First-principles data

formula  space group  theory  result
Bi$_6$PuO$_{12}$  R-3, rhombohedral  DFT-r2SCAN  formation energy -1.57 eV/atom
ordered CuAlTe$_{1.5}$Se$_{0.5}$ (101) surface  C2, monoclinic  DFT-r2SCAN  adsorption energy of whole CH4 in r2SCAN -0.07 eV